## cubic Y₃ScCu₄ [Im3̄m], +1% biaxial (111) strain at constant perpendicular cell length
DFT-r2SCAN results
DOS within ~0.2 eV of EF: 0.606 states/eV per atom
energy relative to the unstrained structure: 2.240 meV/atom
direction-averaged in-plane stress σip (positive for tension): 1.759 GPa

## cubic Rb₂OsBr₆ [Fm3̄m]
DFT-PBEsol results
DOS within ~0.2 eV of EF: 0.551 states/eV per atom
electron spin polarization in an energy window around EF: -98.25 %
largest on-site spin moment: 1.161 μB

## trigonal MnCoNi [P3m1]
DFT-PBE results
DOS within ~0.2 eV of EF: 1.651 states/eV per atom
average electron speed at the Fermi level: 1.967 10⁵ m/s
electron spin polarization in an energy window around EF: 5.09 %
largest on-site spin moment: 2.374 μB

## tetragonal HfSc₂Fe [P4/mmm]
DFT-r2SCAN results
DOS within ~0.2 eV of EF: 0.915 states/eV per atom
average electron speed at the Fermi level: 2.870 10⁵ m/s

## tetragonal ZrTaCN [P4/mmm], +0.8% strain applied along the [001] axis
WC results
DOS within ~0.2 eV of EF: 0.337 states/eV per atom
average electron speed at the Fermi level: 8.540 10⁵ m/s

## TaWCN [P4/mmm]
revPBE results
DOS within ~0.2 eV of EF: 0.503 states/eV per atom
average electron speed at the Fermi level: 6.578 10⁵ m/s

## hexagonal VW₄N₅ [P6̄m2], -2.25% biaxial (0001) strain at constant perpendicular cell length
DFT-PBE results
DOS within ~0.2 eV of EF: 0.436 states/eV per atom
energy relative to the unstrained structure: 27.91 meV/atom
direction-averaged in-plane stress σip (positive for tension): -20.69 GPa

## rhombohedral Mn₃FeGe₄ [R3], under 2 GPa
LAK results
DOS within ~0.2 eV of EF: 0.456 states/eV per atom
electron spin polarization in an energy window around EF: -4.00 %
largest on-site spin moment: 2.833 μB